Simulation summary

ordered Ge$_{0.5}$Sn$_{0.5}$ [Fm$\bar{3}$m] | LDA | elastic stiffness coefficient c$_{44}$ 9.31 GPa | VRH Poisson's ratio 0.355 | longitudinal wave speed c$_{L}$ in a polycrystal 3.782 km/s | transverse sound velocity v$_{t}$ of the polycrystalline aggregate 1.795 km/s | Debye temperature from elastic constants 212.9 K
TaSiC$_{2}$ [P6$_{3}$mc] | SevenNet-0 (machine-learned potential) (remark: doubtful: it relaxed to a cell whose proportions differ from the given one's by over 8%) | elastic stiffness coefficient c$_{44}$ 71.38 GPa